First-principles data

Compound, Method, Remark, ΔE‡ from the separately adsorbed reactants [eV]
step in which adsorbed CHCHCCH(O)CH2CH2CCH and adsorbed O react to give adsorbed CHCHCCH(O)CH2CH2CC and adsorbed OH on Rh(100), rev-vdW-DF2, this method missed its lab check, 1.23